Simulation summary

According to hybrid DFT (HSE06), a neutral C-on-Si antisite in V4AuSiC2 in P-6m2 (32-atom cell) has a density of states within about 0.4 eV of the Fermi level of 0.451 states/eV per atom.

According to rev-vdW-DF2, PdTeI2 in P21/m (remark: doubtful: this method may have relaxed the cell to another structure than the given one) has a density of states within about 0.2 eV of the Fermi level of 0.113 states/eV per atom.

According to r2SCAN+D3(BJ), Bi substituting for Ti (site 2 of 2) in La4Ti3O12 in R-3 (1 in 6) has a substitution energy of 8.63 eV.

According to DFT (PBEsol), the (010) Ca2 O4 V1 surface in Pbam (film thickness 9.2 Å) has a surface energy of 1.30 J/m².